{"compound": "Zn₂Al₂S₂Se₃", "space_group": "P-3m1", "method": "r²SCAN+D3(BJ)", "volume per atom [A^3/atom]": 21}
{"compound": "Ga₂AlP₃", "space_group": "Cm", "system": "+2% (010) biaxial strain", "method": "PBEsol", "volume per atom [A^3/atom]": 21}
{"compound": "Au₇Al₃", "space_group": "C2/m", "method": "PET-MAD-S 1.6 (machine-learned potential)", "volume per atom [A^3/atom]": 17}
{"compound": "InGa₄Al₂Sb₇", "space_group": "R3m", "system": "-4.5% (0001) biaxial strain", "method": "PBEsol", "volume per atom [A^3/atom]": 28}